Calculated properties

PBEsol run on La5InSe4 [I4/m], +1% uniaxial strain along [110] finished: density of states within about 0.2 eV of the Fermi level = 0.487 states/eV per atom, energy relative to the unstrained cell = 0.678 meV/atom, uniaxial stress, positive in tension = 0.783 GPa